When Hf in P63/mmc (in shear on (0001) along [1-100], other stresses relaxed) is calculated with r2SCAN, the length of the most stretched Hf–Hf bond at 14% shear strain is 3.417 Å, the length of the most stretched Hf–Hf bond at 15.4% shear strain is 3.473 Å, the length of the most stretched Hf–Hf bond at 17.5% shear strain is 3.571 Å and the length of the most stretched Hf–Hf bond at 21% shear strain is 3.969 Å.